- BaNiBiO₆ [P312], at the lattice parameters of BaPtBiO₆: r2SCAN (remark: without LO-TO splitting) top zone-centre optical mode 573 cm⁻¹
- K₃AgTe [P6₃/m]: SevenNet-l3i5 (machine-learned potential) (remark: without LO-TO splitting) top zone-centre optical mode 184 cm⁻¹
- LaCoGa₅ [P4/mmm]: HSE03 (remark: without LO-TO splitting) top zone-centre optical mode 230 cm⁻¹
- CoCuAl₂ [Imm2]: MACE-MPA-0 (machine-learned potential) (remark: doubtful: it relaxed to a cell whose proportions differ from the given one's by over 8%; without LO-TO splitting) top zone-centre optical mode 364 cm⁻¹
- ThCr2Si2-type SrRh₂As₂, +1.2% axial strain in the [001] direction: PBEsol (remark: without LO-TO splitting) top zone-centre optical mode 252 cm⁻¹
- In₅Sn [Cmmm]: PBEsol (remark: without LO-TO splitting) top zone-centre optical mode 111 cm⁻¹
- Ca₄Nb₂Se₉ [P6₃/m]: r2SCAN (remark: without LO-TO splitting) top zone-centre optical mode 282 cm⁻¹
- solid hydrogen peroxide (HO), (110) plane strained biaxially by +2.4%: r2SCAN+D3(BJ) (remark: without LO-TO splitting) top zone-centre optical mode 3377 cm⁻¹